Simulation summary

When an isolated pair of neutral V and Ru atoms (lowest electronic state found, relative to the separate atoms) is calculated with scalar-relativistic PBE0 (remark: not checked against measurements), the pair potential V(r) at r = 1.2 Å is 30.49 eV, the pair potential V(r) at r = 1.3 Å is 15.36 eV, the pair potential V(r) at r = 1.4 Å is 6.341 eV, the pair potential V(r) at r = 1.5 Å is 1.299 eV, the pair potential V(r) at r = 1.6 Å is -1.311 eV and the pair potential V(r) at r = 1.8 Å is -2.812 eV. We ran r2SCAN+rVV10 on the reaction Si-O + H2O → Si-OH + H-O of one molecule with one Si-O bond in Si₃₀C₁₀O₅₅H₃₀ model of organosilicate glass (SiCOH) with a methyl-to-silicon ratio of 1:3 (precursor state, intact molecule beside a representative 1.6 Å bond in a 145° Si–O–Si bridge, target Si bound to 4 O, departing O to 2 Si) (remark: the glass is a bond-switching model) and found that its leaving-group distance d(Si–O_lg) at the attacked Si is 1.60 angstrom, its Si–O_mol distance at the attacked Si is 4.93 angstrom, its separation of the migrating hydrogen from the molecule-derived oxygen is 0.97 angstrom and its leaving O–transferred H separation is 3.99 angstrom. When the dissociation of adsorbed CHOH into adsorbed COH and H on the N/Ti-terminated TiN(100) surface is calculated with optB88-vdW//rev-vdW-DF2 (remark: not checked against measurements), the reaction energy for separately adsorbed reactants and products is 1.02 eV. We ran HISS on an O vacancy in amorphous In-Ga-Zn oxide (In:Ga:Zn = 1:4:1) (174-atom sample no. 3) (remark: a learned potential made the glass; not checked against measurements) and found that its long-range Em from the lowest-energy site in the +2 charge state is 1.54 eV. We ran r2SCAN+rVV10 on the reaction Ta-N + H2O → Ta-OH + H-N of one molecule with one Ta-N bond in amorphous phase of Ta₃N₅ (at one 2.06 Å bond picked for a low transition state, with the attacked Ta bonded to 6 N, and the leaving N to 3 Ta at angles of 103° and 119° to the bond, before the molecule comes) (remark: a learned potential made the glass) and found that its Bader charge on the attacked Ta atom is 2.61 e and its q_Bader(leaving N) is -1.53 e. We ran harmonic transition-state theory on r2SCAN+rVV10//rev-vdW-DF2 on the reaction CH2NH* → CH2N* + H* on Si-terminated Mo5Si3(110) (remark: the same calculation in rev-vdW-DF2 missed its lab check on barriers) and found that its log10 kf(200 °C) in s⁻¹ is -1.7, its log10 kf(300 °C) in s⁻¹ is 1.0, its log10 kf(400 °C) in s⁻¹ is 2.9, its log10 kb (s⁻¹ per site, unit coverages) at 300 °C is -1.0 and its log10 of the reactive uptake coefficient per gas-surface collision at T = 300 °C is 0.0. We ran RPBE//rev-vdW-DF2 on the reaction (Cp)* → cyclo[CCHCHCHCH]* + H* on Si-terminated tetragonal MoSi2(112) (remark: the surface itself rearranges) and found that its energy barrier for the surface reaction from the adsorbed initial state is 1.42 eV. We ran ωB97M-V//ωB97X-D3(BJ) on the gas-phase ion-pair formation e⁻ + FeBr2(CO) → FeBr(CO)⁺ + Br⁻ + e⁻ (remark: not checked against measurements) and found that its thermochemical reaction threshold ΔE(0 K) is 7.80 eV. We ran hybrid DFT (HSE06) on an interstitial Na atom (Naᵢ) in fluorite calcium fluoride (remark: a lower state may be missing; the carriers may be the host's own; this method missed its lab check on levels) and found that its ZPL position for hole capture by a center of charge 0 is 9.01 eV, its structural relaxation energy after a defect of charge 0 captures a hole is 1.59 eV, its mean phonon energy Eph for capture of a hole by the 0 charge state is 46 meV, its Huang–Rhys factor S (lower bound, hole capture, q = 0) is 34.4, its classical activation energy for non-radiative capture of a hole by the defect with charge 0 is 8.64 eV and its vertical emission energy for radiative hole capture by the 0 state is 7.42 eV. When gaseous GeCl2(OtBu)⁺ (singlet, cation of: (tert-butoxo)dichlorogermanium) is calculated with ωB97X-D3(BJ) (remark: the ion is at best metastable), the E_ZPE is 3.536 eV. When wurtzite AlN with Y on 33.3% of the cation sites ((0001) film at +2% biaxial strain, one quasi-random Al32Y16N48 cell) is calculated with r2SCAN+rVV10 (remark: not checked against measurements), the longitudinal acoustic velocity along c (open circuit) is 7.92 km/s. We ran PBEsol ΔSCF on r2SCAN+rVV10 geometries on a Si atom (in SiH3; bonded to 3 H, and to Si of the surface) of the adsorbed product of the step Si-H* + SiH3(NiPr2) → Si-SiH3* + HNiPr2 on hydrogen-passivated Si(100)-2×1 surface with a single H on every dimer atom (adsorbed at a surface density of 0.85 × 10¹⁴ per cm²) (remark: not checked against measurements; the product may have lower forms) and found that its Si 2p3/2 BE shift from the gas-phase SiH₃(NiPr₂) value for Si with bonds to 3 H and N is -1.59 eV. When the aqueous conversion of [Zn(CH4N2S)(H2O)5]²⁺ (octahedral, singlet, ligand bound by 1 S) to [Zn(CH4N2S)(H2O)4]²⁺ (trigonal bipyramidal, singlet, ligand bound by 1 S) (balanced by liquid water; ligand, in any protonation state: thiourea) is calculated with LC-ωPBE-D3(BJ)/SMD//B3LYP-D4 with no outer waters (remark: not checked against measurements), the standard-state Gibbs free energy change (25 °C) is -5.0 kJ mol⁻¹. When Cl_i in a-In-Ga-Zn-O (In:Ga:Zn = 4:2:3) (at a site where it rests at charge -1 as a chloride ion, with Cl bonded to Zn at 2.62 Å, In at 2.67 Å, Zn at 2.76 Å, In at 2.81 Å, In at 2.97 Å, Fermi level at the conduction band minimum, against ½Cl2) is calculated with DFT (r2SCAN) (remark: a learned potential made the glass; not checked against measurements; one site in one model), the defect formation energy, q = -1 is -1.36 eV. We ran ωB97M-V/SMD//B3LYP-D4 on the aqueous cleavage of the Si-O bond of SiF3-OB(OH)2 (a cluster model of borosilicate glass) by F⁻ (3 further explicit waters, etchant at 1 mol/L, associative path) (remark: this method missed its lab check; the change with temperature is unreliable) and found that its Gibbs free energy of activation ΔG‡ at 80 °C for the greatest climb from the reactants or any previously reached minimum is 41.0 kJ mol⁻¹ and its log10 of the pseudo-first-order Eyring rate constant per bond in s⁻¹ at 80 °C and 1 mol/L etchant is 6.8. We ran r2SCAN+rVV10 on wurtzite GaN with 8.33% Li and 8.33% Ta on the cation sublattice (zero pressure, one Ga₄₀Li₄Ta₄N₄₈ SQS) and found that its mean BEC of N perpendicular to c is -2.65 e and its average Born effective charge of N, ∥ c is -2.85 e.